Simulation summary

chromium(III) vanadate-III, gap: HSE06, wavelength: 193, period: 100, width: 30, height: 300
functional: Meep, on r2SCAN+U with the gap of HSE06
remark: a lower bound
wire-grid extinction ratio at 193 nm: 57.7 dB

Ba3Fe2O6 (I4/mmm)
functional: r²SCAN
remark: without scattering by spins
lattice thermal conductivity along a at 300 K by the Boltzmann equation in r2SCAN: 5.04 W/(m K)
lattice thermal conductivity along b at 300 K by the Boltzmann equation in r2SCAN: 5.04 W/(m K)
lattice thermal conductivity along c at 300 K by the Boltzmann equation in r2SCAN: 3.49 W/(m K)
mean lattice thermal conductivity with one isotope of each element at 300 K by the Boltzmann equation in r2SCAN: 4.54 W/(m K)
lattice thermal conductivity in its best direction at 300 K by the Boltzmann equation in r2SCAN: 5.04 W/(m K)

Pd2CaP2 (No. 139)
functional: r²SCAN
volume: 16.7 Å³ per atom

MnBaS2 (No. 62)
functional: HSE06
calculated least direct gap: 2.83 eV

K2NdP5O15 (Cc), (111) surface
functional: r²SCAN
surface energy: 0.72 J/m²

ordered Mg0.8Zn0.2Se (No. 4), temperature: 900, bands: hse06, carriers: electrons, doping: 19
functional: AMSET without the carriers' screening of phonons (r2SCAN's bands fitted to HSE06's, with spin-orbit coupling)
mobility of electrons at 900 K by AMSET: 40 cm²/(V s)
mobility of electrons at 900 K by AMSET along the second-best axis: 39 cm²/(V s)
share of polar phonons in the pure crystal's scattering of electrons at 900 K: 95 %
rate at which polar phonons scatter electrons in the pure crystal at 900 K: 191.2 per ps
mobility with 10¹⁹ electrons per cm³ at 900 K by AMSET: 34 cm²/(V s)
conductivity with 10¹⁹ electrons per cm³ at 900 K by AMSET: 54 S/cm

UAl (Pmma)
functional: r²SCAN
energy of formation: -0.20 eV per atom

Pm3CO2 (C2/c)
functional: r²SCAN
phonon-limited resistivity at 300 K along the best direction in r2SCAN: 21.42 μΩ cm

HgLiI3 (No. 36)
functional: HSE06+D3
highest vibration at Γ, without the longitudinal shift, in HSE06: 239 cm⁻¹
scattering efficiency of the strongest Raman line above 50 cm⁻¹ in HSE06: 1614.5 10⁻⁹ per cm and steradian
share of the strongest Raman line in the spectrum's area, in HSE06: 48 %
scattering efficiency of all the Raman lines above 50 cm⁻¹, longitudinal ones aside, in HSE06: 3379.7 10⁻⁹ per cm and steradian
frequency of the strongest Raman line in HSE06: 121 cm⁻¹

Al4Y2Sr6O15 (No. 5)
functional: r2SCANh
static permittivity: 16.2

Ga2Ca (No. 194)
functional: optB86b-vdW
net moment: 0.00 μB per atom

ZnNi6Fe3 (No. 11)
functional: r²SCAN
density: 8.72 g/cm³
energy above competing phases: 34 meV/atom
cohesive energy: 4.45 eV/atom
states at Fermi level: 0.59 per eV per atom

SnNbTi2 (No. 225), (210) face
functional: r²SCAN
surface energy: 1.98 J/m²

HgCs6O2 (No. 162), (2-1-12) face
functional: r2SCAN+rVV10
surface energy: 0.20 J/m²

PtSmGe2 (No. 71)
functional: r²SCAN
remark: 4f moments left out
net moment: 0.00 μB per atom

diantimony tritelluride (Sb2Te3) (No. 12)
functional: optB86b-vdW
density: 6.43 g/cm³
energy above competing phases: 41 meV/atom
states at Fermi level: 0.01 per eV per atom
expt.: Sb2Te3 (R-3m): density = 6.5 g/cm³ (300 K)

chalcopyrite magnesium silicon diphosphide (No. 122)
functional: Boltzmann equation in r2SCAN
share of the lattice thermal conductivity that is tunnelling between modes at 300 K by the Boltzmann equation in r2SCAN: 0.85 %
ratio of the best direction's lattice thermal conductivity to the worst's at 300 K by the Boltzmann equation in r2SCAN: 1.02
lattice thermal conductivity in its worst direction at 300 K by the Boltzmann equation in r2SCAN: 26.06 W/(m K)
mean width of the phonons, as a share of their frequency, at 300 K by the Boltzmann equation in r2SCAN: 0.58 %
mean lattice thermal conductivity at 300 K by the Boltzmann equation in r2SCAN: 26.46 W/(m K)

GaAg2BSe4 (No. 82)
functional: HSE06
lattice thermal conductivity in its best direction at 300 K by the Boltzmann equation in HSE06: 0.94 W/(m K)

strontium gallate (SrGa2O4) (No. 14)
functional: r2SCANh
calculated least direct gap: 4.75 eV
density: 4.84 g/cm³
energy above competing phases: -17 meV/atom

Ag5Mg (No. 65), (131) face
functional: r²SCAN
work function: 4.32 eV

orthorhombic silicon diarsenide (No. 55)
functional: HSE06
calculated least direct gap: 1.60 eV

WHfO4 (No. 141)
functional: r2SCAN+U
free path beyond which half of the heat is carried at 300 K by the Boltzmann equation in r2SCAN+U: 24.2 nm
share of the heat-carrying phonons' scattering that is by four-phonon collisions at 300 K by the Boltzmann equation in r2SCAN+U: 4.9 %

MgTh (No. 129)
functional: r²SCAN
density: 7.55 g/cm³
energy above competing phases: 36 meV/atom
cohesive energy: 3.79 eV/atom
states at Fermi level: 0.72 per eV per atom

AlSb (F-43m)
functional: DD-RSH-CAM with spin-orbit coupling
calculated excess of the least direct gap over the band gap by DD-RSH-CAM: 0.53 eV

MoTi3N4 (No. 221)
functional: r²SCAN
energy of formation: -1.50 eV per atom

Cd3Te2S (No. 156)
functional: strained cells' stresses (r2SCAN+rVV10)
longitudinal modulus, as AMSET was given it: 66 GPa

neodymium monoantimonide (NdSb) (No. 225)
functional: r2SCAN+rVV10
bulk modulus: 62 GPa

FeTbB (No. 62), (102) face
functional: r²SCAN
work function: 3.37 eV

Mg2Co3AlS8 (R-3m)
functional: HSE06
calculated band gap: 2.00 eV

Y2Mo3Ge4 (P21/c), (011) surface
functional: r²SCAN
work function: 3.49 eV

LaHf2Ir2 (I4/mmm), (001) surface
functional: r²SCAN
work function: 2.93 eV

Heusler MnCo2Si
functional: r²SCAN
shear modulus: 129 GPa
Young's modulus: 328 GPa